DFT results

Compound; Space group; Functional; High-frequency relative permittivity; Lowest Γ-point optical vibrational wavenumber [cm^-1]; Highest Γ-point phonon frequency including LO–TO splitting [cm^-1]; Average frequency of the IR-active modes [cm^-1]
BS; R-3; DFT (r2SCAN); 5.32; 206; 1012; 570